Au3In2Sn2 (C2/m, #12) by DFT (r2SCAN) -> hyperbolic bandwidth 0.00 eV, mean interband ε″ (800–2500 nm) 64
Sc4Ir3Ga (P4/mmm, #123) by DFT (r2SCAN) -> hyperbolic bandwidth 0.00 eV, mean interband ε″ (800–2500 nm) 46
MoNi5Zn4 (P4/mmm, #123) by DFT (r2SCAN) -> hyperbolic bandwidth 0.00 eV, mean interband ε″ (800–2500 nm) 45
Zr2VMo3 (R-3m) by DFT (r2SCAN) -> hyperbolic bandwidth 0.00 eV, mean interband ε″ (800–2500 nm) 48
YPt5 (Cmmm, #65) by DFT (r2SCAN) -> hyperbolic bandwidth 0.00 eV, mean interband ε″ (800–2500 nm) 47
CaCu6Al6 (Immm, #71) by DFT (r2SCAN) -> hyperbolic bandwidth 0.00 eV, mean interband ε″ (800–2500 nm) 43
ScTi5N4 (C2/m, #12) by DFT (r2SCAN) -> hyperbolic bandwidth 0.00 eV, mean interband ε″ (800–2500 nm) 31
PtAg2Zn3 (Cmmm, #65) by DFT (r2SCAN) -> hyperbolic bandwidth 0.00 eV, mean interband ε″ (800–2500 nm) 29
Mg3Hf2 (R-3m, #166) by DFT (r2SCAN) -> hyperbolic bandwidth 0.00 eV, mean interband ε″ (800–2500 nm) 64
Pd7SnAs2Te2 (I4/mmm, #139) by DFT (r2SCAN) -> hyperbolic bandwidth 0.34 eV, mean interband ε″ (800–2500 nm) 42
BaRhZn3 (C2/m, #12) by DFT (r2SCAN) -> hyperbolic bandwidth 0.00 eV, mean interband ε″ (800–2500 nm) 35
NiCu5Zn2 (P4/mmm) by DFT (r2SCAN) -> hyperbolic bandwidth 0.00 eV, mean interband ε″ (800–2500 nm) 21
SrCa2Ir (Pnma, #62) by DFT (r2SCAN) -> hyperbolic bandwidth 0.00 eV, mean interband ε″ (800–2500 nm) 24
La5Ru2In (I4/mcm, #140) by DFT (r2SCAN) -> hyperbolic bandwidth 0.00 eV, mean interband ε″ (800–2500 nm) 46
Pt4AuIn (P21/m, #11) by DFT (r2SCAN) -> hyperbolic bandwidth 0.00 eV, mean interband ε″ (800–2500 nm) 44
ScTaC (Pmmn) by DFT (r2SCAN) -> hyperbolic bandwidth 0.08 eV, mean interband ε″ (800–2500 nm) 28